DFT results

When Mn₂ZrP₂ [I4/mmm] is calculated with SevenNet-l3i5 (machine-learned potential) (remark: doubtful: it relaxed to a cell whose proportions differ from the given one's by over 8%), the elastic constant C44 is 54.05 GPa, the Poisson's ratio (Hill average) is 0.372, the longitudinal speed of sound in a polycrystal is 6.512 km/s, the transverse speed of sound in a polycrystal is 2.937 km/s and the elastic Debye temperature is 411.6 K. We ran PET-OMat-S (machine-learned potential) on Li₂MgSiS₄ [I4̄2m] and found that its elastic constant C44 is 23.75 GPa, its Poisson's ratio (Hill average) is 0.297, its longitudinal speed of sound in a polycrystal is 6.030 km/s, its transverse speed of sound in a polycrystal is 3.239 km/s and its elastic Debye temperature is 394.6 K. When TiTa3C3Si [R3m] is calculated with MACE-MPA-0 (machine-learned potential), the elastic constant C44 is 44.93 GPa, the Poisson's ratio (Hill average) is 0.339, the longitudinal speed of sound in a polycrystal is 5.290 km/s, the transverse speed of sound in a polycrystal is 2.609 km/s and the elastic Debye temperature is 377.4 K. We ran PET-OMat-S (machine-learned potential) on Ni₂Co₉Fe [P3m1] and found that its elastic constant C44 is 69.12 GPa, its Poisson's ratio (Hill average) is 0.267, its longitudinal speed of sound in a polycrystal is 5.460 km/s, its transverse speed of sound in a polycrystal is 3.079 km/s and its elastic Debye temperature is 460.4 K. We ran PET-OMat-S (machine-learned potential) on In₇Ir₂Ca [I4/mmm] and found that its elastic constant C44 is 22.18 GPa, its Poisson's ratio (Hill average) is 0.330, its longitudinal speed of sound in a polycrystal is 3.356 km/s, its transverse speed of sound in a polycrystal is 1.690 km/s and its elastic Debye temperature is 196.9 K. We ran PET-OMat-S (machine-learned potential) on SrPd2CdAl [I-4m2] and found that its elastic constant C44 is 19.94 GPa, its Poisson's ratio (Hill average) is 0.393, its longitudinal speed of sound in a polycrystal is 3.638 km/s, its transverse speed of sound in a polycrystal is 1.529 km/s and its elastic Debye temperature is 183.1 K. When NbMo₃C₂N₂ [R3̄m] is calculated with PET-MAD-S 1.6 (machine-learned potential), the elastic constant C44 is 32.37 GPa, the Poisson's ratio (Hill average) is 0.413, the longitudinal speed of sound in a polycrystal is 6.159 km/s, the transverse speed of sound in a polycrystal is 2.365 km/s and the elastic Debye temperature is 363.5 K. When Mn₃Mo₅ [P4/mmm] is calculated with PET-OMat-S (machine-learned potential), the elastic constant C44 is 50.49 GPa, the Poisson's ratio (Hill average) is 0.346, the longitudinal speed of sound in a polycrystal is 5.002 km/s, the transverse speed of sound in a polycrystal is 2.425 km/s and the elastic Debye temperature is 335.7 K. When CaBNO5 [P3121] is calculated with SevenNet-l3i5 (machine-learned potential), the elastic constant C44 is 36.48 GPa, the Poisson's ratio (Hill average) is 0.294, the longitudinal speed of sound in a polycrystal is 7.464 km/s, the transverse speed of sound in a polycrystal is 4.034 km/s and the elastic Debye temperature is 622.3 K. When Mn2FeGe [P4/mmm] is calculated with MACE-MPA-0 (machine-learned potential), the elastic constant C44 is 113.4 GPa, the Poisson's ratio (Hill average) is 0.268, the longitudinal speed of sound in a polycrystal is 5.082 km/s, the transverse speed of sound in a polycrystal is 2.862 km/s and the elastic Debye temperature is 411.6 K. When Mo₂Ba₆N₆O [R3̄] is calculated with PET-OMat-S (machine-learned potential), the elastic constant C44 is 25.19 GPa, the Poisson's ratio (Hill average) is 0.292, the longitudinal speed of sound in a polycrystal is 4.059 km/s, the transverse speed of sound in a polycrystal is 2.198 km/s and the elastic Debye temperature is 256.8 K. We ran MACE-MPA-0 (machine-learned potential) on ZnAgY₄ [P4/mmm] and found that its elastic constant C44 is 31.51 GPa, its Poisson's ratio (Hill average) is 0.284, its longitudinal speed of sound in a polycrystal is 3.906 km/s, its transverse speed of sound in a polycrystal is 2.145 km/s and its elastic Debye temperature is 236.9 K. When BaB₂GeO₆ [R3̄] is calculated with SevenNet-l3i5 (machine-learned potential), the elastic constant C44 is 32.07 GPa, the Poisson's ratio (Hill average) is 0.308, the longitudinal speed of sound in a polycrystal is 6.266 km/s, the transverse speed of sound in a polycrystal is 3.299 km/s and the elastic Debye temperature is 477.9 K. We ran PET-OMat-S (machine-learned potential) on Rh₈Nb [I4/mmm] and found that its elastic constant C44 is 166.7 GPa, its Poisson's ratio (Hill average) is 0.270, its longitudinal speed of sound in a polycrystal is 5.897 km/s, its transverse speed of sound in a polycrystal is 3.309 km/s and its elastic Debye temperature is 450.2 K. When Ir₆PtNi [P4/nmm] is calculated with SevenNet-0 (machine-learned potential), the elastic constant C44 is 86.16 GPa, the Poisson's ratio (Hill average) is 0.401, the longitudinal speed of sound in a polycrystal is 4.393 km/s, the transverse speed of sound in a polycrystal is 1.786 km/s and the elastic Debye temperature is 248.1 K. When ScCoY₃S₇ [P6₃] is calculated with SevenNet-0 (machine-learned potential), the elastic constant C44 is 9.55 GPa, the Poisson's ratio (Hill average) is 0.396, the longitudinal speed of sound in a polycrystal is 4.392 km/s, the transverse speed of sound in a polycrystal is 1.824 km/s and the elastic Debye temperature is 222.1 K. We ran SevenNet-0 (machine-learned potential) on Ga4C3 [R-3m] and found that its elastic constant C44 is 60.40 GPa, its Poisson's ratio (Hill average) is 0.311, its longitudinal speed of sound in a polycrystal is 6.566 km/s, its transverse speed of sound in a polycrystal is 3.438 km/s and its elastic Debye temperature is 487.9 K. When RhNb₂Ta₃ [P4/mmm] is calculated with SevenNet-l3i5 (machine-learned potential), the elastic constant C44 is 38.81 GPa, the Poisson's ratio (Hill average) is 0.414, the longitudinal speed of sound in a polycrystal is 4.467 km/s, the transverse speed of sound in a polycrystal is 1.711 km/s and the elastic Debye temperature is 222.1 K. When Pd₇W [I4/mmm] is calculated with EAM (force field), the elastic constant C44 is 66.92 GPa, the Poisson's ratio (Hill average) is 0.397, the longitudinal speed of sound in a polycrystal is 4.220 km/s, the transverse speed of sound in a polycrystal is 1.745 km/s and the elastic Debye temperature is 237.1 K. When ScIrBa₂O₆ [Fm3̄m] is calculated with r2SCAN, the elastic constant C44 is 85.60 GPa, the largest spin moment on one atom is 1.115 μB, the Poisson's ratio (Hill average) is 0.263, the longitudinal speed of sound in a polycrystal is 6.212 km/s, the transverse speed of sound in a polycrystal is 3.520 km/s and the elastic Debye temperature is 488.1 K. When SnSr₆SiO₂ [P4/mmm] (at the lattice parameters of Ca₆SnSiO₂) is calculated with SevenNet-l3i5 (machine-learned potential), the elastic constant C44 is 36.82 GPa, the Poisson's ratio (Hill average) is 0.348, the longitudinal speed of sound in a polycrystal is 5.929 km/s, the transverse speed of sound in a polycrystal is 2.861 km/s and the elastic Debye temperature is 342.2 K. When GaAlRh₂Fe₂Ti₂ [P4̄m2] is calculated with MACE-MPA-0 (machine-learned potential), the elastic constant C44 is 105.6 GPa, the Poisson's ratio (Hill average) is 0.296, the longitudinal speed of sound in a polycrystal is 6.327 km/s, the transverse speed of sound in a polycrystal is 3.404 km/s and the elastic Debye temperature is 477.2 K. When ZnHgCd₃S₅ [R3m] is calculated with SevenNet-0 (machine-learned potential), the elastic constant C44 is 12.81 GPa, the Poisson's ratio (Hill average) is 0.371, the longitudinal speed of sound in a polycrystal is 3.861 km/s, the transverse speed of sound in a polycrystal is 1.747 km/s and the elastic Debye temperature is 200.1 K. When Tl₆ScCa [P4/mmm] is calculated with PET-OMat-S (machine-learned potential), the elastic constant C44 is 14.83 GPa, the Poisson's ratio (Hill average) is 0.342, the longitudinal speed of sound in a polycrystal is 2.292 km/s, the transverse speed of sound in a polycrystal is 1.123 km/s and the elastic Debye temperature is 124.5 K. We ran MACE-MPA-0 (machine-learned potential) on MgPt6Ga [P4/mmm] and found that its elastic constant C44 is 91.38 GPa, its Poisson's ratio (Hill average) is 0.346, its longitudinal speed of sound in a polycrystal is 4.022 km/s, its transverse speed of sound in a polycrystal is 1.953 km/s and its elastic Debye temperature is 262.6 K. When W₄NbSi₃C₈ [P3m1] is calculated with PET-MAD-S 1.6 (machine-learned potential), the elastic constant C44 is 57.84 GPa, the Poisson's ratio (Hill average) is 0.335, the longitudinal speed of sound in a polycrystal is 6.169 km/s, the transverse speed of sound in a polycrystal is 3.072 km/s and the elastic Debye temperature is 449.3 K. When FeTa₅ [P4/mmm] is calculated with EAM (force field), the elastic constant C44 is 77.01 GPa, the Poisson's ratio (Hill average) is 0.345, the longitudinal speed of sound in a polycrystal is 3.977 km/s, the transverse speed of sound in a polycrystal is 1.933 km/s and the elastic Debye temperature is 253.2 K. When Pb5CdSeTe5 [P3m1] is calculated with PET-OMAD-S (machine-learned potential), the elastic constant C44 is 27.51 GPa, the Poisson's ratio (Hill average) is 0.339, the longitudinal speed of sound in a polycrystal is 2.778 km/s, the transverse speed of sound in a polycrystal is 1.370 km/s and the elastic Debye temperature is 145.2 K. We ran MACE-MPA-0 (machine-learned potential) on PtIrBaS₆ [P312] and found that its elastic constant C44 is 5.87 GPa, its Poisson's ratio (Hill average) is 0.439, its longitudinal speed of sound in a polycrystal is 3.231 km/s, its transverse speed of sound in a polycrystal is 1.070 km/s and its elastic Debye temperature is 122.7 K. When TiMn₂NiO₆ [R3] is calculated with r2SCAN, the elastic constant C44 is 78.54 GPa, the largest spin moment on one atom is 4.125 μB, the Poisson's ratio (Hill average) is 0.306, the longitudinal speed of sound in a polycrystal is 7.704 km/s, the transverse speed of sound in a polycrystal is 4.075 km/s and the elastic Debye temperature is 630.1 K. We ran PET-OMat-S (machine-learned potential) on HgZnRu₂Sc₈ [I4/mmm] and found that its elastic constant C44 is 41.10 GPa, its Poisson's ratio (Hill average) is 0.305, its longitudinal speed of sound in a polycrystal is 4.524 km/s, its transverse speed of sound in a polycrystal is 2.396 km/s and its elastic Debye temperature is 289.3 K. We ran SevenNet-l3i5 (machine-learned potential) on Ta4P5 [I4/m] and found that its elastic constant C44 is 27.76 GPa, its Poisson's ratio (Hill average) is 0.367, its longitudinal speed of sound in a polycrystal is 4.321 km/s, its transverse speed of sound in a polycrystal is 1.979 km/s and its elastic Debye temperature is 255.7 K.